Simulation summary

compound  symmetry  system  method  remark  result
ordered Sb$_{2}$Se$_{1.5}$Te$_{1.5}$  Cm  atomically thin sheet, 1 layer  r2SCAN+D3(BJ)  -  energy of cleavage 0.32 J m⁻²
Ni$_{2}$Pd$_{2}$CuAg  P$\bar{1}$  -  r2SCAN  doubtful: it includes the strain energy of another functional's geometry  formation energy referenced to the C2/m phases of Pd$_{4}$CuAg and Ni$_{4}$CuAg 8.256 meV atom⁻¹
InSe$_{2}$  -  atomically thin sheet  HSE06  -  calculated largest eigenvalue gap in the neighborhood of the Fermi level 1.363 eV; calculated energy separation between the highest filled and lowest empty states 1.363 eV
CaRuBN  P4/nmm  (100) surface, 7.1 Å film  r2SCAN  -  E$_{vac}$ − E$_{F}$ 3.59 eV
RuCoNiAl  I$\bar{4}$m2  neutral interstitial B atom (B$_{\mathrm{i}}$), 32-atom cell, from the pure elements  r2SCAN  -  energy of formation 0.29 eV
InSn$_{2}$Te$_{3}$  P$\bar{3}$m1  (11$\bar{2}$0)-oriented surface, 8.8 Å film  MS1  -  ionization potential 4.44 eV
Rh$_{2}$NiGa$_{3}$  P4/mmm  Sn on the Ga site (Sn$_{\mathrm{Ga}}$) (14-fold site), 1 in 12  OFR2  doubtful: it includes the strain energy of another functional's geometry  substitutional energy 1.02 eV
Ge7SSe2Te4  Cm  neutral Ge-on-Se antisite (3-fold site), 42-atom cell, from the pure elements  PBEsol  -  energy of formation 1.66 eV
KBrF$_{4}$ (potassium tetrafluorobromate(III))  I4/mcm  Ba on the K site (Ba$_{\mathrm{K}}$), 1 in 4  WC  -  calculated largest eigenvalue gap in the neighborhood of the Fermi level 1.650 eV; calculated energy separation between the highest filled and lowest empty states 0.000 eV
PdZrAs$_{2}$  P4/nmm  (100)-oriented surface, 9.7 Å film  r2SCAN  -  surface formation energy 1.27 J m⁻²
LaZnSi  F222  -  r2SCAN  -  bulk modulus B$_{0}$ 79 GPa
MnPt$_{2}$Al$_{4}$  R$\bar{3}$m  neutral Mn-on-Al antisite defect (Mn$_{\mathrm{Al}}$) (11-fold site), 28-atom cell, from the pure elements  MS-PBEl  doubtful: it includes the strain energy of another functional's geometry  energy of formation 0.72 eV